DFT results

| crystal | space group | system | method | remark | result |
|---|---|---|---|---|---|
| MgO6SbV | Cm, #8 | - | PET-OMAD-S (machine-learned potential) | - | volume per atom 11.7 Å^3/atom |
| 1T-HfSe2 | P-3m1, #164 | two-dimensional (2D) nanosheet, 2-layer-thick film | LDA | - | electron affinity (EA) 5.32 eV |
| Ni3Fe | - | (111) film, about 10 Å thick, with Pt for the outermost Ni | PBE | - | nearest-neighbor distance averaged over all atoms 2.495 Å; vertical height h between the lowest and highest atoms 8.543 Å; nearest-neighbor distance between a substituted site and the rest of the film 2.506 Å |
| SrCu2Sb2 | P4/nmm | Au substituting for Cu (5-fold site), 25% Au | PBE | - | cell length a 4.585 Å; length of lattice vector c 11.32 Å; mean dopant–neighbour distance over the 5 closest atoms 2.869 Å; ΔV_atom/V_atom 4.117 % |
| TiNbCN | P4/mmm | neutral C vacancy, 32-atom cell | r²SCAN | - | DOS near E_F (about ±0.4 eV) 0.399 states/eV per atom |
| AsGaInP | P3m1, #156 | - | PBE | - | computed HOMO-LUMO energy gap ΔE_HL 0.108 eV |
| SnGeSeTe | R3m | neutral Se vacancy, 28-atom cell | HSE06 | - | computed max. energy gap near E_F 0.451 eV; computed HOMO-LUMO energy gap ΔE_HL 0.190 eV |
| HfSe2Te2Zr | P-3m1, #164 | neutral vacancy on the selenium sublattice (V_Se), vs. pure elements, 24 atoms/cell | optB88-vdW | doubtful: it includes the strain energy of another functional's geometry | ΔE_f 3.76 eV |
| Al4NiZn | I422, #97 | substitutional silver on the zinc site (Ag_Zn), sublattice concentration 1/4 | PET-MAD-S 1.6 (machine-learned potential) | - | substitutional energy 0.59 eV |
| AuLa2Pt3Si3Sn | P1, #1 | - | PBEsol | - | Sn–neighbour distance averaged over the 4 closest atoms 2.620 Å |
| chalcopyrite CuGaSe2 | I-42d | Mn substituting for Cu, under -1.6% of biaxial strain in the (001) plane, 1 in 8 | PBE | doubtful: it includes the strain energy of another functional's geometry | substitutional energy 0.75 eV |
| GeSc2SeTeS2 | Imm2 | - | PBEsol | doubtful: the gap is so narrow that the bands may be inverted | m_h* (harmonic average over directions) 0.503 mₑ |